Q: What does r2SCAN+U give for CoCuP2O7 in P1?
A: The maximum local magnetic moment is 2.57 μB, the volume magnetization μ_0M is 0.00 T and the energetic preference for ferromagnetism over the lowest-lying alternative ordering is -13 meV per magnetic atom.

Q: What does DFT-r2SCAN give for AlW3V4 in R3m?
A: The maximum local magnetic moment is 0.93 μB, the volume magnetization μ_0M is 0.00 T, the magnitude of the spin polarization at the Fermi level is 1 % and the energetic preference for ferromagnetism over the lowest-lying alternative ordering is -8 meV per magnetic atom.

Q: What does r2SCAN+U give for Mn5Sr5O13 in P4/m?
A: The maximum local magnetic moment is 3.20 μB, the volume magnetization μ_0M is 0.00 T and the energetic preference for ferromagnetism over the lowest-lying alternative ordering is -24 meV per magnetic atom.

Q: What does DFT-r2SCAN give for Co2Y5Te2 in Cmcm?
A: The maximum local magnetic moment is 1.44 μB, the volume magnetization μ_0M is 0.01 T, the magnitude of the spin polarization at the Fermi level is 5 % and the energetic preference for ferromagnetism over the lowest-lying alternative ordering is 4 meV per magnetic atom.

Task: estimate the DFT-r2SCAN result for Ni9ScU2 in R3m.
Answer: maximum local magnetic moment 1.57 μB, volume magnetization μ_0M 0.00 T and magnitude of the spin polarization at the Fermi level 0.00 %

Task: estimate the DFT-r2SCAN result for LiZr3Co8 in R3m.
Answer: maximum local magnetic moment 1.59 μB, volume magnetization μ_0M 0.64 T, magnitude of the spin polarization at the Fermi level 45 % and energetic preference for ferromagnetism over the lowest-lying alternative ordering 33 meV per magnetic atom

Task: estimate the DFT-r2SCAN result for Co7Fe9 in Pm-3m.
Answer: maximum local magnetic moment 3.04 μB, volume magnetization μ_0M 2.47 T, magnitude of the spin polarization at the Fermi level 27 % and energetic preference for ferromagnetism over the lowest-lying alternative ordering 115 meV per magnetic atom

Q: What does r2SCAN+rVV10 give for Sc3Se in Pnma?
A: The maximum local magnetic moment is 0.23 μB, the volume magnetization μ_0M is 0.00 T, the magnitude of the spin polarization at the Fermi level is 0.00 % and the energetic preference for ferromagnetism over the lowest-lying alternative ordering is -17 meV per magnetic atom.